Computed values

At the HSE06 hybrid DFT level, Cs4CdSc2Cl12 (R-3m) (+3.38% shear, axes [11-20] and [1-100]) (remark: doubtful) shows a hole eff. mass (directional harmonic avg.) of 1.890 m_e.
According to HSE06+D3, C4Br6 (R-3m) (external pressure of 4.5 GPa) has an effective mass of electrons of 0.97 m_e.